GeSe2 glass, reaction Ge-Se + H2 → Ge-H + H-Se of one molecule with one Ge-Se bond, with the unreacted molecule near a typical 2.36 Å bond between the Ge to be attacked (4 Se neighbors) and the leaving Se (2 Ge neighbors, bond angle 102°) | r²SCAN+rVV10 (remark: a learned potential made the glass) | Bader charge on the attacked Ge atom: 0.96 e | net atomic charge of the leaving Se from Bader analysis: -0.47 e | Bader charge on the attacking H atom of the molecule: -0.03 e | QTAIM charge of the transferred H atom: -0.01 e
GeSe glass, reaction Ge-Ge + NH3 → Ge-NH2 + H-Ge of one molecule with one Ge-Ge bond, at one 2.6 Å bond picked as typical, with the attacked Ge bonded to 3 Se and 1 Ge, and the leaving Ge to 2 Se and 1 Ge at angles of 94° and 103° to the bond, before the molecule comes | r²SCAN+rVV10 (remark: a learned potential made the glass) | Bader charge on the attacked Ge atom: 0.64 e | net atomic charge of the leaving Ge from Bader analysis: 0.52 e
amorphous GeS2, reaction Ge-S + HBr → Ge-Br + H-S of one molecule with one Ge-S bond, at one 2.22 Å bond picked as typical, with the attacked Ge bonded to 4 S, and the leaving S to 2 Ge at an angle of 106° to the bond, before the molecule comes | r²SCAN+rVV10 (remark: a learned potential made the glass) | Bader charge on the attacked Ge atom: 1.41 e | net atomic charge of the leaving S from Bader analysis: -0.70 e